formula, symmetry, case, method, remark, result, experiment
Ni5SnP, P4/mmm, -, HSE12s+SOC, -, density of electronic states g(E) within roughly 0.2 eV on either side of the Fermi level 0.385 states/eV per atom, -
BaZnO2, "P3121, no. 152", "+2% strain along the [0001] axis, no transverse cell relaxation", WC, -, calculated min. direct gap 2.389 eV, -
MgRh2CoC, "P4/mmm, no. 123", -, GGA-PBEsol, -, elastic constant C13 112.8 GPa; elastic constant C33 355.6 GPa; elastic constant C44 92.54 GPa; maximum site-projected spin moment 0.638 μ_B; Voigt-Reuss-Hill Poisson ratio ν_VRH 0.277; isotropic aggregate VP 6.605 km s⁻¹, -
C2H2Cl4, P21/c, at 1 GPa, SevenNet-l3i5+D3(BJ) (machine-learned potential), without LO-TO splitting, top zone-centre optical mode 3129 1/cm, -
BaPbTiNbO6, "I4/mmm, no. 139", -, r²SCAN, -, volume 13 Å³ per atom, -
Cd3HgS3Se, Amm2, -, HSE, -, calculated band-gap energy 1.4 eV, -
C16H8F4I2N2O2, P-1, -, DFT-LDA, -, calculated band-gap energy 1.9 eV, -
Ce2Pt4ZnAl3, "P-4m2, no. 115", -, GGA-PBEsol, -, calculated band-gap energy 0.0 eV, -
Zr8OsRu, "P-1, no. 2", uniaxial strain ε = +1.6% along [001], HISS, -, density of electronic states g(E) within roughly 0.2 eV on either side of the Fermi level 0.887 states/eV per atom, -
ordered In0.4Ga0.6P0.8As0.2, "Cm, no. 8", -, HSE, -, shortest Ga–X distance (X in the first shell) 2.360 angstrom; d_max from Ga to its first coordination shell 2.448 angstrom, -
CsSbCl6, R-3m, -, r²SCAN, -, E_form -1.3 eV per atom, -
Lu2CuN3, Immm, -, GGA-PBEsol, -, volume 12 Å³ per atom, -
VFeCoPd, "Pmmm, no. 47", -, r²SCAN, doubtful, lowest Γ-point phonon frequency excluding acoustic modes (imaginary reported as negative) 145.8 1/cm, -
ordered In0.5Ga0.5P0.5Sb0.5, "Pmmm, no. 47", -, GGA-PBEsol, -, length of lattice vector a 3.628 angstrom; b-axis lattice constant 4.576 angstrom; cell parameter along the c axis 5.077 angstrom; mass per unit volume 6.644 g/cm^3; mean distance to the closest neighbouring atom 2.920 angstrom, -
RhIn2, Fm-3m, -, PET-MAD-S 1.6 (machine-learned potential), -, GH 23.57 GPa; modulus of elasticity (Hill average) 65.65 GPa; elastic constant C11 141.5 GPa; elastic constant C12 82.51 GPa; elastic constant C44 20.28 GPa; Voigt-Reuss-Hill Poisson ratio ν_VRH 0.393, -
hexagonal La2O2S, P-3m1, -, GGA-PBEsol, -, mass per unit volume 5.915 g/cm^3; mean distance to the closest neighbouring atom 2.520 angstrom; length of lattice vector a 4.016 angstrom; cell parameter along the c axis 6.872 angstrom; mean bond length between the La site and its 4 nearest neighbours 2.402 angstrom, "density = 5730 kg/m³, a = 4.051, c = 6.943 Å (A-type rare earth oxide)"
YCoOsGe2, "I-4m2, no. 119", -, MACE-MPA-0 (machine-learned potential), -, elastic constant C44 59.00 GPa; Voigt-Reuss-Hill Poisson ratio ν_VRH 0.304; isotropic aggregate VP 4.703 km s⁻¹; vt (polycrystal) 2.497 km s⁻¹; θD from elastic constants 322.3 K, -
Mn3CoIn4, P4/mmm, -, MACE-MPA-0 (machine-learned potential), -, volume 17 Å³ per atom, -
CoIr4Zn, "P4/mmm, no. 123", fixed CoPt4Zn cell, r²SCAN, -, density of electronic states g(E) within roughly 0.2 eV on either side of the Fermi level 0.946 states/eV per atom; spin polarisation in the vicinity of the Fermi level 0.52 %; maximum site-projected spin moment 2.021 μ_B, -
C10H7N3, "P-1, no. 2", -, HSE06+D3, -, calculated min. direct gap 3.184 eV, -
GeH4, "I-43m, no. 217", -, r²SCAN+D3(BJ), -, E_form 0.1 eV per atom, -
V6WPd, "Cmmm, no. 65", -, HSE, doubtful: it includes the strain energy of another functional's geometry, total-energy difference E − E(ordered I4/mmm) -41.18 meV per atom, -
C12H12Br2Cl2CuN2, P-1, +1.5% biaxial strain in the (001) plane, rVV10, -, maximum site-projected spin moment 0.476 μ_B, -
ZrMo2O8, "C2/m, no. 12", "+1.6% strain along the [001] axis, no transverse cell relaxation", vdW-DF-cx, -, electron band mass 0.96 m₀, -
Hf4C2AsS, "P-6m2, no. 187", uniaxial strain ε = -0.5% along [0001], GGA-PBEsol, -, volume 15 Å³ per atom, -
CaBi2HfO6, "P-6m2, no. 187", -, GGA-PBEsol, doubtful: two programs disagree under PBEsol, harmonic mean of the directional hole effective masses 1.715 m₀, -
RbK5As2, P3m1, -, GGA-PBEsol, -, GH 6.53 GPa; modulus of elasticity (Hill average) 16.93 GPa; elastic constant C11 24.22 GPa; elastic constant C12 12.82 GPa; elastic constant C13 5.13 GPa; elastic constant C33 30.28 GPa, -
Ta2PdSb3, "P-4m2, no. 115", fixed Hf2PdSb3 cell, r²SCAN, -, mean distance to the closest neighbouring atom 2.907 angstrom; mean bond length between the Ta site and its 9 nearest neighbours 2.980 angstrom, -
Ba2MnB2O6, "C2/m, no. 12", spins antiparallel between neighbouring (110) planes, r²SCAN+SOC, -, maximum site-projected spin moment 4.550 μ_B; maximum absolute m_orb over all atomic sites 0.000 μ_B; E − EFM (FM-initialized reference) -8.18 meV per Mn atom, -
WInO4, P-3m1, -3% biaxial strain in the (10-10) plane, r²SCAN, -, electron band mass 2.01 m₀, -
MgSnF6, "R-3, no. 148", -, HSE06+BSE, -, lowest direct exciton binding energy 2.793 eV; E_opt (first bright exciton) 5.300 eV; refractive index at 589 nm including excitonic effects 1.428, -
WIrNi2, "I4/mmm, no. 139", -, DFT-LDA, "doubtful: the average over energy may be far from the value at the Fermi level itself, and can even change the other way", density of electronic states g(E) within roughly 0.2 eV on either side of the Fermi level 0.796 states/eV per atom, -